Computed values

Task: estimate the r²SCAN+rVV10 result for Ba4ZrAs4 (P42/nmc).
Answer: bulk elastic modulus 40 GPa

Task: estimate the DFT-PBEsol result for BiY₃O₆ (No. 206).
Answer: bulk elastic modulus 142 GPa

Q: What does DFT-r2SCAN give for Pt₉MnK₂Si₅ (No. 5)?
A: The bulk elastic modulus is 116 GPa.

Task: estimate the DFT-r2SCAN result for Zn5BeGa2Al10O24 (C2).
Answer: bulk elastic modulus 212 GPa